Calculated properties

Within r2SCAN, a (100) slab of costibite CoSbS (9.1 Å film) (remark: doubtful: it includes the strain energy of another functional's geometry) is found to have a γ_surf of 1.2 J m⁻². Within PBEsol, a (112̄0) slab of Pb₅S₃SeTe (space group R3m) (6.4 Å film) is found to have a γ_surf of 0.5 J m⁻². A (101̄0) slab of Zr₂CN (space group R3̄m) (5.6 Å film) was studied in PBEsol, where its γ_surf equals 3.4 J m⁻². A (100) slab of NbRuAl₂ (space group I4̄m2) (3.9 Å film) was studied in PBEsol, where its γ_surf equals 1.9 J m⁻². Within RPBE, a (010) slab of SiC (space group Cm) (4.3 Å film) (remark: doubtful: it includes the strain energy of another functional's geometry) is found to have a γ_surf of 0.8 J m⁻². Experimentally, SiC (phase not stated) has a mean surface energy of 2.8 J/m² (ceramic). Within SevenNet-0 (machine-learned potential), a (110) slab of Heusler TiFe₂Sn (4.2 Å film) is found to have a γ_surf of 1.5 J m⁻². A (110) slab of Li₂AgAl (space group F4̄3m) (6.6 Å film) was studied in MACE-MPA-0 (machine-learned potential), where its γ_surf equals 0.8 J m⁻². Within PW91, a (100) slab of TlGaSeTe (space group P4/mbm) (4.2 Å film) (remark: doubtful: it includes the strain energy of another functional's geometry) is found to have a γ_surf of 0.2 J m⁻². Within WC, a (0001) slab of Cu₂ZrP₂ (space group P3̄m1) (18.2 Å film) (remark: doubtful: it includes the strain energy of another functional's geometry) is found to have a γ_surf of 0.8 J m⁻². Within PBE, the (10-10) surface of TaN (space group P63/mmc) (12.5 Å film) (remark: doubtful: it includes the strain energy of another functional's geometry) is found to have a γ_surf of 2.1 J m⁻². Within PBE, the (001) surface of CaC2 (space group Cmcm) (9.5 Å film) is found to have a γ_surf of 0.9 J m⁻². A (110) slab of TiWRh₂ (space group P4/mmm) (9.8 Å film) was studied in r2SCAN (remark: doubtful: it includes the strain energy of another functional's geometry), where its γ_surf equals 2.7 J m⁻². A (112̄0) slab of InGaAl₂Sb₄ (space group R3m) (4.4 Å film) was studied in PBE (remark: doubtful: it includes the strain energy of another functional's geometry), where its γ_surf equals 0.4 J m⁻². A (110) slab of body-centered cubic Mo (6.6 Å film) was studied in PBEsol, where its γ_surf equals 3.2 J m⁻². As measured, Mo (Im-3m) has a mean surface energy of 1.96 J/m² (at melting point). Within MACE-MPA-0 (machine-learned potential), a (001) slab of PdSb₂ (space group C2/c) (12.0 Å film) is found to have a γ_surf of 0.6 J m⁻². Within PBEsol+D3(BJ), a (112̄0) slab of 2H-InAs (8.6 Å film) (remark: doubtful: it includes the strain energy of another functional's geometry) is found to have a γ_surf of 0.7 J m⁻². In the lab, InAs (F-43m) shows a surface energy of 0.43 J/m² (single crystal, (110) face, indentation). Within LDA, a (100) slab of ZrVNi₄ (space group C2/m) (7.8 Å film) (remark: doubtful: it includes the strain energy of another functional's geometry) is found to have a γ_surf of 2.7 J m⁻². A (100) slab of Cs₃BrI₂ (space group Cmmm) (12.6 Å film) was studied in PBE+D3(BJ) (remark: doubtful: it includes the strain energy of another functional's geometry), where its γ_surf equals 0.2 J m⁻². A (100) slab of ThGeTe (space group I4/mmm) (4.2 Å film) was studied in r2SCAN+SOC (remark: doubtful: it includes the strain energy of another functional's geometry), where its γ_surf equals 0.8 J m⁻². A (112̄0) slab of ZrNbN₂ (space group P6̄m2) (6.1 Å film) was studied in PET-OMat-S (machine-learned potential), where its γ_surf equals 2.1 J m⁻². Within rev-vdW-DF2, a (100) slab of TiGaSb (space group Fdd2) (7.9 Å film) (remark: doubtful: it includes the strain energy of another functional's geometry) is found to have a γ_surf of 1.3 J m⁻². Within PBE, a (112̄0) slab of PbSnSSe (space group P3m1) (4.1 Å film) (remark: doubtful: it includes the strain energy of another functional's geometry) is found to have a γ_surf of 0.2 J m⁻². Within PBEsol, a (100) slab of Cu2Sb-type MnAlGe (space group P4/nmm) (7.7 Å film) is found to have a γ_surf of 1.6 J m⁻². Within PBEsol, a (101̄0) slab of 2H-AlN (16.2 Å film) is found to have a γ_surf of 2.3 J m⁻².